With r²SCAN+rVV10, we obtain for the etch step (*Br)(*OH)GaBr2 → the surface without it + GaBr3(g) (GaBr3 leaving; once the site has reacted with 3 HBr) on adsorbate-free amorphous InGaZnO4 (site: Ga, initial bonds: O 1.93 Å, Br 2.28 Å, Br 2.28 Å, Br 2.39 Å, bond broken: 1.93 Å, cell area: 1.16 nm²) (remark: one patch of a glass that a learned potential made) a change in perpendicular dipole moment per cell from the starting surface to the end of the step (positive towards the vacuum, any evolved gas removed) of -0.02 e Å. With r²SCAN+rVV10, we obtain for the reaction N-H* + SnCl4 → N-SnCl3* + HCl (first ligand exchange) on (0001) face of β-Si3N4 bearing 6.0 NH2 and 6.0 NH per 100 Å² (cell area 1.50 nm²) a net change over the step in the simulation cell's out-of-plane dipole (positive outwards, initial surface to final surface, any gas-phase product removed) of -0.63 e Å. With r²SCAN+rVV10, we obtain for the reaction O-H* + O-SnI3* → (O)2SnI2* + HI (later ligand exchange; following O-H* + SnI4 → O-SnI3* + HI; the grafted Sn is bonded to one O of the surface) on amorphous SiO2 surface with 4.1 OH groups per square nanometer (cell area 1.45 nm²) (remark: one patch of a glass that a learned potential made) a net change over the step in the simulation cell's out-of-plane dipole (positive outwards, initial surface to final surface, any gas-phase product removed) of 0.05 e Å. With r²SCAN+rVV10, we obtain for the etch step (*Ge)(*Si)(*SiCl)GeCl + H(g) → (*Si)(*SiCl)GeHCl + *Ge• (H• breaking the Ge-Ge back bond) on Si0.5Ge0.5(100)-(2×1), with one Cl on each dimer atom (at a site with one Ge that starts bonded to Cl at 2.16, Si at 2.40, Si at 2.47 and Ge at 2.44 Å, whose 2.44 Å bond breaks, 1.22 nm² cell) (remark: one random arrangement of the alloy) a change Δp in the outward component of the cell's electric dipole moment from the starting surface to the final state with products adsorbed of 0.03 e Å. With r²SCAN+rVV10, we obtain for the etch step CH3Cl(g) → CH3 (on 1 As) + Cl (on 1 In) (CH3Cl breaking its C-Cl bond) on clean InAs(110) surface (cell area 1.57 nm²) a dipole change Δμ per cell along the outward surface normal (TS minus starting surface) of -0.02 e Å and a change Δp in the outward component of the cell's electric dipole moment from the starting surface to the final state with products adsorbed of -0.19 e Å. With r²SCAN+rVV10, we obtain for the reaction Cl* + H* → HCl(g) (recombinative desorption) at two top atoms that face each other across a trough (Ga-Cl and P-H) on otherwise clean GaP(110) (cell area 1.25 nm²) (remark: the saddle may be that of another motion) an outward dipole change Δμ per cell (TS − initial surface) of 0.40 e Å. Calculations on the reaction H2O(g) + H* → OH* + H2(g) (exchange with a surface group; the molecule's H atom bonds to the surface group's H atom, and the rest of the molecule stays on the surface) at a surface Al atom on otherwise clean AlN(11-20) (cell area 1.07 nm²) with r²SCAN+rVV10 (remark: the saddle may be that of another motion) yield an outward dipole change Δμ per cell (TS − initial surface) of -0.08 e Å. With r²SCAN+rVV10, we obtain for the etch step (*Ge)(*GeH)2Ge(NH2) + HCl(g) → (*Ge)(*GeH)GeCl(NH2) + *GeH2 (HCl breaking the Ge-Ge chain bond) on H-Ge(110) surface with each top Ge atom singly terminated (cell area 1.36 nm²) a dipole change Δμ per cell along the outward surface normal (TS minus starting surface) of -0.65 e Å, a Hirshfeld charge of the reacting Cl in the TS of -0.39 e, a Hirshfeld charge of the reacting H in the TS of -0.06 e and a change Δp in the outward component of the cell's electric dipole moment from the starting surface to the final state with products adsorbed of -0.02 e Å. Calculations on the etch step *In + *OH + HF(g) + NH3(g) → *In-F + H2O(g) + NH3(g) (HF turning OH into H2O, with NH3 as the proton's relay) on hydroxylated bixbyite In2O3(111), with 3.4 bridging OH per nm² (1.78 nm² cell) with r²SCAN+rVV10 (remark: the saddle covers only a later part of the step) yield a dipole change Δμ per cell along the outward surface normal (TS minus starting surface) of 0.24 e Å. Calculations on the reaction O-TiCl3* + H2O → O-TiCl2(OH)* + HCl (co-reactant's ligand exchange; following O-H* + TiCl4 → O-TiCl3* + HCl; the grafted Ti is bonded to two O and one OH of the surface) on hydroxylated monoclinic ZrO2(001), with 7.5 bridging OH per nm² (1.07 nm² cell) with r²SCAN+rVV10 yield a net change over the step in the simulation cell's out-of-plane dipole (positive outwards, initial surface to final surface, any gas-phase product removed) of 0.25 e Å. With r²SCAN+rVV10, we obtain for the etch step (*Si)2(*SiH)SiF + HF(g) + H2O(g) → (*Si)(*SiH)SiF2 + *SiH + H2O(g) (HF breaking the Si-Si back bond, with H2O as the proton's relay; doped with P; P in place of a subsurface Si, two bonds from the site) on H-terminated Si(100)-(2×1) (one H per dimer atom) (cell area 1.18 nm²) a dipole change Δμ per cell along the outward surface normal (TS minus starting surface) of 0.09 e Å, a Hirshfeld charge of the reacting F in the TS of -0.19 e and a Hirshfeld charge of the reacting O in the TS of -0.12 e. With r²SCAN+rVV10, we obtain for the etch step *AsH2 + *AsH → *As + AsH3(g) (AsH3 forming from AsH2 and a neighbouring AsH; once the site has reacted with 3 HCl) on bare In0.5Ga0.5As(110) (1.46 nm² cell) (remark: the alloy is an ordered stand-in; the saddle covers only a later part of the step) a dipole change Δμ per cell along the outward surface normal (TS minus starting surface) of 0.01 e Å. Calculations on the reaction O-H* + AlMe2Cl → O-AlMe2* + HCl (first ligand exchange) on hydroxylated α-Al2O3(0001) surface with 15.3 nm⁻² of bridging OH (cell area 1.37 nm²) with r²SCAN+rVV10 yield a net change over the step in the simulation cell's out-of-plane dipole (positive outwards, initial surface to final surface, any gas-phase product removed) of -0.74 e Å.